Calculated properties

Calculations on the W_{Hf}–S_{O} center in baddeleyite-type HfO2 (charge 0, spin 1, on the O site with 3 Hf at a mean 2.08 Å, about C1 symmetry, nucleus: Hf with 6 O at 2.03 to 2.34 Å and 1 S at 2.39 Å, 4.4 Å from the atom with the most spin) with PBEsol on HSE06 geometries yield a N↑ − N↓ in the atom's Voronoi cell of 0.024 electrons.